Calculated properties

[PBE] ZrTiMo2Si4 (zirconium titanium molybdenum silicide) [Pmm2]: average volume per atom = 15.8 A^3/atom
[PBEsol] Si6GeSn5 [Cm]: ΔE_f = 0.20 eV per atom
[MACE-MPA-0 (machine-learned potential)] Ga3AlSb4 (gallium aluminum antimonide) [Cm], +2.4% biaxial strain in the (001) plane: average volume per atom = 30.6 A^3/atom
[PBE] ZrSn3S8 (zirconium tin sulfide), two-dimensional crystal, +1.5% uniaxial strain in its plane, at right angles to a shortest lattice vector: directional harmonic mean hole mass ⟨1/m_h*⟩⁻¹ = 0.376 m_0, strain energy E_s = 1.351 meV atom⁻¹, 2D uniaxial stress σ (positive in tension) = 0.848 N/m